## o-phase Hf0.5Zr0.5O2(100) on an amorphous SiO2 layer, Zr atom (bonded to 6 O at 2.04 to 2.25 Å; 2.3 Å from the defect's centre; 1.0 Å into the orthorhombic Hf0.5Zr0.5O2 from the interface) at an O vacancy (charge -1; spin moment 1 μB; 0.3 Å into the orthorhombic Hf0.5Zr0.5O2 from the interface) in a stack
PBEsol ΔSCF on HSE06 geometries results
remark: atoms' shifts narrowly missed their lab check; one small model of the interface; the alloy is an ordered stand-in; includes a move of the unpaired electrons, which photoemission may not show
final-state binding-energy shift ΔE_final of Zr 3d w.r.t. the interior average of defect-free o-phase Hf0.5Zr0.5O2: -0.66 eV